An In–Te defect pair (In_Si–Te_Si) in Si (charge 0, spin 1/2, about C3v symmetry, nucleus: Si with 3 Si at 2.33 to 2.34 Å and 1 Te at 2.61 Å, with the most spin, mean of 3 alike) was studied in PBEsol on HSE06 geometries (remark: the cell is far too small for this state; the isotropic part lacks core polarization), where its isotropic hyperfine interaction with the ²⁹Si nucleus equals -7.64 MHz and its ²⁹Si dipolar hyperfine coupling T (A∥ = a_iso + 2T) equals -6.82 MHz.
Within PBEsol on HSE06 geometries, Si-site Be (Be_Si) in 4H-SiC (4H polytype, charge 0, spin 1, on the hexagonal site of Si, about Cs symmetry, nucleus: Si with 4 C at 1.87 to 1.89 Å, 1.87 Å from the atom with the most spin, mean of 2 alike) (remark: the isotropic part lacks core polarization) is found to have an isotropic hyperfine interaction with the ²⁹Si nucleus of 6.92 MHz and a ²⁹Si dipolar hyperfine coupling T (A∥ = a_iso + 2T) of 0.12 MHz.